Ru segregated at the Σ5 (310)[001] symmetric tilt grain boundary in fcc Ir, Ir-site substitution at the loosest site, GB area per solute 0.94 nm² by r²SCAN (remark: this method missed its lab check) → energy of the segregated solute minus that of the solute on a substitutional site in bulk Ir 0.15 eV
Cl at the Ir(111)/TiN(111) coincidence interface with Ti-terminated TiN, interfacial solute density of one atom per 1.02 nm², 16:13 surface cells in coincidence at 13.9°, TiN side strained by 0.8% and 0.8% by r²SCAN (remark: not checked against measurements; an idealized interface, with no sites tried inside the TiN) → segregation energy at the most stable site, relative to a substitutional site in bulk Ir (negative = favorable segregation) -1.63 eV
Th segregated to the coincidence interface between Ir(111) and N-terminated wurtzite AlN(000-1), interfacial solute density of one atom per 0.77 nm², 4:3 surface cells in coincidence at 30°, AlN side strained by 1% and 1% by PBEsol (remark: not checked against measurements; an idealized interface, with no sites tried inside the AlN) → segregation energy at the most stable site, relative to a substitutional site in bulk Ir (negative = favorable segregation) -4.02 eV